r2SCAN gives rhombohedral Sc8P3OS3 in R-3m a partial DOS of Sc 3d states at E_F per eV and Sc atom of 0.65, a partial DOS of P 3p states at E_F per eV and P atom of 0.074, a partial DOS of O 2p states at E_F per eV and O atom of 0.032 and a partial DOS of S 3p states at E_F per eV and S atom of 0.056. r2SCAN predicts that orthorhombic YSc2Rh in Pnma has a formation energy from the elements of -0.53 eV atom⁻¹. r²SCAN+rVV10 predicts that C11H14N4O2 in P1 has a formation energy from the elements of -0.14 eV atom⁻¹. r²SCAN+rVV10 gives rhombohedral Cs3Tl3SrBr8 in R-3m an energy offset between the first and second valence bands of 0.02 eV.